Calculated properties

Q: What does r2SCAN give for Sc5Ta2C6F2 in R-3m?
A: The net magnetization is 0.00 μB per atom.

Task: estimate the r2SCAN result for B3 Mn8 Si2 in Pmmn, No. 59.
Answer: ΔEf -0.32 eV per atom

Q: What does r2SCAN+rVV10 give for Se5 Te1 W3 in Cm, No. 8?
A: The density is 9.14 g/cm3, the energy relative to competing phases is 18 meV/atom and the cohesive energy per atom is 5.09 eV per atom.

Q: What does HSE06 give for Cd3WN4 in Pmn21?
A: The computed Eg is 2.26 eV.

Task: estimate the r2SCAN result for the rhodium hafnium fluoride RhHfF7 in P2_1/c, No. 14.
Answer: bulk modulus K 78 GPa

Task: estimate the r2SCAN+U result for the lanthanum aluminum chromium oxide La2AlCrO6 in R-3, No. 148.
Answer: maximum magnetic moment on an individual atom 2.38 μ_B, magnetization 0.00 T and energy of the lowest non-ferromagnetic order relative to the ferromagnetic state -5 meV per magnetic atom

Q: What does r2SCAN give for the strontium calcium mercury oxide SrCaHg2O4 in R-3m, No. 166?
A: The computed direct band gap is 2.84 eV.

Task: estimate the HSEsol result for La12 O24 Sn2 Sr1 Tc1 in R-3, No. 148.
Answer: maximum magnetic moment on an individual atom 3.52 μ_B and magnetization 0.09 T